First-principles data

- 3C-SiC (F-43m), P on Si's site next to interstitial H, 3C polytype, charge +1, spin 1/2, about C3v symmetry, nucleus: Si with 4 C at 1.86 to 1.92 Å, 2.66 Å from the atom with the most spin, mean of 3 alike: PBEsol on HSE06 geometries (remark: this charge is never the stable one; the isotropic part lacks core polarization) isotropic ²⁹Si hyperfine coupling a -32.1 MHz, axial ²⁹Si hyperfine coupling b (A∥ = a + 2b) -0.95 MHz